{"compound": "Al2GaInP4", "space_group": "R3m, rhombohedral", "system": "-0.75% isotropic strain within the (10-10) plane", "method": "DFT (PBEsol)", "E_strain [meV/atom]": 1.258, "avg. in-plane stress (+ = tension) [GPa]": -1.208}
{"compound": "ordered AlP0.5As0.5", "space_group": "R3m, rhombohedral", "method": "DFT (PBEsol)", "ΔHf [eV per atom]": -0.50}